β-Si3N4(0001) (NH2: 6.0 nm⁻², NH: 6.0 nm⁻²), loss peak (mostly the scissor of NH2 bonded to Si) in the infrared difference spectrum (after less before, reacting groups only, field normal to the surface, 20 cm-1 line width) of the step Ru(dmbd)(CO)3 → Ru(dmbd)(CO)2* + CO (dmbd = 2,3-dimethylbutadiene), in-plane cell area of 1.5 nm² by r²SCAN+rVV10 (remark: not checked against measurements; the product may have lower forms) → IR intensity loss per cell (equivalent single line of the same peak height) 98 km/mol
α-cristobalite SiO2(101) surface with 4.9 single silanol groups per nm², loss peak (mostly the antisymmetric C-H stretch of CH3 bonded to Si) in the infrared difference spectrum (after less before, reacting groups only, field normal to the surface, 20 cm-1 line width) of the step O-SiMe3* + MoO2Cl2 → O-MoO2Cl* + SiMe3Cl (earlier: SiMe3(NMe2) binds at O-H and loses NMe2 as HNMe2), in-plane cell area of 1.6 nm² by r²SCAN+rVV10 (remark: not checked against measurements; the product may have lower forms) → IR intensity loss per cell (equivalent single line of the same peak height) 16 km/mol
hydroxylated α-Al2O3(0001) surface with 15.3 bridging OH groups per nm², loss peak (mostly the umbrella of CH3 bonded to Si) in the infrared difference spectrum (after less before, reacting groups only, field normal to the surface, 20 cm-1 line width) of the step O-SiMe3* + ZnEt2 → O-ZnEt* + SiMe3Et (earlier: SiMe3(NMe2) binds at O-H and loses NMe2 as HNMe2), in-plane cell area of 1.4 nm² by r²SCAN+rVV10 (remark: not checked against measurements; the product may have lower forms) → IR intensity loss per cell (equivalent single line of the same peak height) 28 km/mol
H/Si(110) (H-capped everywhere but the reacting site), loss peak (mostly the Si-H stretch of SiH bonded to three Si) in the infrared difference spectrum (after less before, reacting groups only, field normal to the surface, 20 cm-1 line width) of the step H2O(g) → OH* + H* (at two bonded surface atoms (bare Si and bare Si)), in-plane cell area of 1.3 nm² by r²SCAN+rVV10 (remark: not checked against measurements; the product may have lower forms) → IR intensity loss per cell (equivalent single line of the same peak height) 2.3 km/mol
amorphous InGaZnO4 with 6.9 OH per nm², loss peak (mostly the O-H stretch of hydrogen-bonded OH bonded to Ga and In) in the infrared difference spectrum (after less before, reacting groups only, field normal to the surface, 20 cm-1 line width) of the step O-H* + O-SiH2(NHtBu)* → (O)2SiH2* + tBuNH2 (earlier: SiH2(NHtBu)2 binds at O-H and loses NHtBu as tBuNH2), 1.2 nm² cell by r²SCAN+rVV10 (remark: not checked against measurements; one small patch, and a learned potential made the glass; the product may have lower forms) → IR intensity loss per cell (equivalent single line of the same peak height) 170 km/mol
hydroxylated m-HfO2(-111) (2.3 terminal OH and 2.3 μ-OH per nm²), loss peak (mostly the O-H stretch of hydrogen-bonded OH bonded to two Hf) in the infrared difference spectrum (after less before, reacting groups only, field normal to the surface, 20 cm-1 line width) of the step O-H* + AlMe3 → O-AlMe2* + CH4, in-plane cell area of 1.3 nm² by r²SCAN+rVV10 (remark: not checked against measurements; the product may have lower forms) → IR intensity loss per cell (equivalent single line of the same peak height) 38 km/mol
clean Ir(111), loss peak (mostly the symmetric C-H stretch of CH3 bonded to Al and Ir) in the infrared difference spectrum (after less before, reacting groups only, field normal to the surface, 20 cm-1 line width) of the step Cl* + AlMe2* → AlMe2Cl (earlier: AlMe2Cl monomer dissociates at its bond to Cl), in-plane cell area of 1.0 nm² by r²SCAN+rVV10 (remark: not checked against measurements; the product may have lower forms) → IR intensity loss per cell (equivalent single line of the same peak height) 5.1 km/mol